First-principles data

According to r2SCAN+rVV10, Rb2ZnGeSe4 in #4 has a formation energy of -1.0 eV/atom.